Simulation summary

Within r2SCAN+D3(BJ), Zr₂As₃PS₁₂ (space group Pm, #6) ([001]–[010] shear strain: +1.5%) is found to have an E(ε) − E(0) of 0.173 meV per atom and a shear stress of 0.144 GPa.
Within MEAM (force field), Ni₉Fe₂Mn (space group P4/mmm, #123) (under biaxial strain of -0.5% in the (001) plane) is found to have an E(ε) − E(0) of 0.468 meV per atom and a mean in-plane stress (negative in compression) of -1.342 GPa.